Simulation summary

Within r2SCAN, Sr4In3 (R-3) is found to have a formation energy of -0.46 eV/atom. YZr3Ir2 (Pmc21) was studied in r2SCAN, where its net magnetic moment μ equals 0.00 μ_B/atom. Within r²SCAN+U+rVV10, magnesium orthovanadate (Mg3V2O8) (Cmce) is found to have a net magnetic moment μ of 0.00 μ_B/atom. La2MgGeO6 (R-3) was studied in Boltzmann equation in r²SCAN, where its relative coherence contribution to the lattice thermal conductivity at room temperature (BTE, r2SCAN) equals 12.93 %, its max-to-min anisotropy ratio of the phonon thermal conductivity at room temperature from r²SCAN BTE calculations equals 1.40, its smallest principal value of the lattice thermal conductivity tensor at room temperature from the Boltzmann transport equation with r²SCAN equals 2.63 W/m·K, its average relative linewidth ⟨Γ/ω⟩ at room temperature from the r2SCAN phonon Boltzmann equation equals 2.95 % and its lattice thermal conductivity (κxx + κyy + κzz)/3 at room temperature in r2SCAN equals 2.98 W/m·K. Within r2SCAN, Cs2TlRuF6 (Fm-3m) is found to have an absorption length at 30.4 nm (TDDFT) of 21.0 nm, an absorption length at 58.4 nm (TDDFT) of 10.3 nm, a TDDFT reflectance at 30.4 nm of 0.58 % and a TDDFT reflectance at 58.4 nm of 6.05 %. Y2CrO6 (I-42m) was studied in r²SCAN+U, where its formation energy equals -2.98 eV/atom. antimony telluride (Sb2Te3) (C2/m) was studied in an independent-particle absorption spectrum (r²SCAN+D4, shifted to HSE06's gap), where its theoretical optical absorption edge minus bandgap equals 0.15 eV, its Δn(589 nm) equals 2.934 and its refractive index at a wavelength of 589 nm equals 5.45. As measured, Sb2Te3 (trigonal, R-3m) has a refractive index of 9. Within r2SCAN, LiMgNiZnGa2 (P3m1) is found to have a V/N of 14.9 Å3/atom. Within r²SCAN+rVV10, Ru5Ir (P-62m) is found to have a hyperbolic window width ΔE of 0.00 eV, a metric chroma (C*) of 3, a CIELAB lightness of 87, a redness (a*) of -2, a CIE b* of -2 and a minimum ħω_p over polarizations of 7.39 eV. Within r2SCAN, V4AlSn (Cmmm) is found to have a V/N of 15.3 Å3/atom. MgAg6Cd (Pmm2) was studied in r2SCAN, where its bulk modulus equals 92 GPa. ScHf4TaGe4 (Pm) was studied in r2SCAN, where its bulk modulus equals 142 GPa. silicon disulfide (SiS2) (P21/c) (carriers: electrons) was studied in HSE06, where its min[E_CB2(k) − E_CB1(k)] for k near the CBM (HSE06, up to 5 eV) equals 0.00 eV. PtBiSb (P213) was studied in r2SCAN, where its formation energy equals -0.39 eV/atom. Within phonons at Γ and the response to a field (r²SCAN+rVV10), Bi2GeTe4 (R-3m) is found to have a static dielectric constant used in AMSET of 419.4 and an effective polar-optical-phonon (POP) energy of 16 meV. A15 V3Ir was studied in r2SCAN, where its density equals 10.65 g/cm^3, its E_hull (compound itself excluded from the hull) equals -146 meV/atom, its crystal binding energy relative to isolated atoms equals 5.85 eV/atom and its total density of states (TDOS) at EF equals 0.45 per eV per atom. Within LDA, Y4SnTe3 (Cmmm) is found to have a net magnetic moment μ of 0.00 μ_B/atom. The (110) surface of CaHgSi2P4 (I-4) was studied in r2SCAN, where its surface energy σ equals 0.63 J/m². the Ba2Sr6MnTi7O24(001) surface (Cmm2) was studied in r²SCAN+U (remark: may be polar), where its surface energy σ equals 1.16 J/m². Ba3In2O6 (I4/mmm) (temperature: 300, grain: 20, mass of: In, mass: 45.0) was studied in Boltzmann equation in r²SCAN, with In's mass set to 45, where its wave-like tunneling fraction of the lattice thermal conductivity at room temperature from the Boltzmann transport equation in r2SCAN with the mass of one element altered equals 14.55 %, its Γ_4ph/Γ_total of heat-carrying phonons at room temperature (r2SCAN, BTE, mass of one element changed) equals 17.9 %, its Λ50 at room temperature (phonon BTE, r2SCAN, mass of one element changed) equals 3.1 nm, its a-axis lattice thermal conductivity κ_lat at room temperature with mass substitution on one element (r2SCAN, phonon BTE) equals 3.23 W/m·K, its b-axis lattice thermal conductivity at room temperature (BTE, r2SCAN) with the atomic mass of one element changed equals 3.23 W/m·K and its c-axis lattice thermal conductivity at room temperature from the Boltzmann transport equation in r2SCAN with the atomic mass of one element altered equals 1.76 W/m·K. The (100) surface of MoZn7 (Fm-3m) was studied in r2SCAN, where its surface energy σ equals 1.24 J/m². Within a calculation of effective masses (r²SCAN on HSE06's structure, without spin-orbit coupling), gallium dichloride (GaCl2) (Pnna) is found to have a vertical energy spacing from the valence band edge to the next band below of 0.07 eV. Within r2SCAN, Ti2Mo (I4/mmm) is found to have a density of 6.42 g/cm^3, an E_hull (compound itself excluded from the hull) of 47 meV/atom, a crystal binding energy relative to isolated atoms of 5.04 eV/atom and a total density of states (TDOS) at EF of 1.22 per eV per atom. pentabismuth heptaoxide nitrate (Bi5O7(NO3)) (P21/c) was studied in r2SCAN, where its bulk modulus equals 35 GPa.